DFT results

r2SCAN+SOC predicts that a neutral aluminum monovacancy (v_Al) (site 1 of 2) in SnAl3V12 (Pmmm, no. 47) (relative to the pure elements, supercell of 32 atoms) (remark: doubtful: it includes the strain energy of another functional's geometry) has a formation energy of 3.68 eV.